Calculated properties

Formula  Space group  Method  Mean distance from Sb to its 3 nearest neighbours [Å]
ordered Sb4Te1.5Se1.5  C2/m, #12  DFT (PBE)  2.934